Simulation summary

With r2SCAN+rVV10, we obtain for Si5B24 (P1) a formation enthalpy of 0.06 eV atom⁻¹.

Calculations on Li2AgF6 (P4_2/mnm, #136) with r2SCAN yield a formation enthalpy of -1.98 eV atom⁻¹.

Calculations on Cu9Ge (P-1, #2) with r2SCAN yield a formation enthalpy of 0.01 eV atom⁻¹.

With r2SCAN+rVV10, we obtain for MgC (P4/mmm) a formation enthalpy of 0.16 eV atom⁻¹.

With r2SCAN, we obtain for RhPtZn2 (P4/mmm, #123) a formation enthalpy of -0.56 eV atom⁻¹.

Calculations on YNiRuIrPdZn (Cm, #8) with r2SCAN yield a formation enthalpy of -0.47 eV atom⁻¹.

Calculations on Mg2SiO4 (Pmma) with r2SCAN yield a formation enthalpy of -3.03 eV atom⁻¹. In the lab, Mg2SiO4 (olivine, Pnma) shows a formation enthalpy of -508.2 kcal/mol (298 K).

Calculations on GeBi2Po2Te2 (R-3m) with r2SCAN+D4 yield a formation enthalpy of -0.15 eV atom⁻¹.